Simulation summary

[DFT (r2SCAN)] Mg4SnSi [R-3m], at 600 K: median free path (heat carriers) = 15 nm, median speed (heat carriers) = 2.8 km/s, median lifetime (heat carriers) = 5.2 ps
[DFT (r2SCAN)] YRu4P12 [Im-3], P 2p core level, reference: CoP, in space group 62: binding energy from the Fermi level = 128.39 eV, binding energy shift = -1.11 eV, initial state part of the shift = -1.20 eV, screening part of the shift = 0.08 eV
[r²SCAN+SOC] ABW-type CsAlSiO4, negative charge carriers (e⁻): Seebeck coefficient at 900 K (doping 1e+18 per cm³) = -530 μV/K, Seebeck coefficient at 900 K (doping 1e+19 per cm³) = -333 μV/K, Seebeck coefficient at 900 K (doping 1e+20 per cm³) = -152 μV/K
[DFT (r2SCAN)] Ag4Bi2O5 [Pnna]: vibrational free energy (50 K) = 41 meV/atom, vibrational free energy (100 K) = 36 meV/atom, vibrational free energy (200 K) = 15 meV/atom, vibrational free energy (298 K) = -15 meV/atom, vibrational free energy (600 K) = -148 meV/atom, vibrational free energy (1000 K) = -383 meV/atom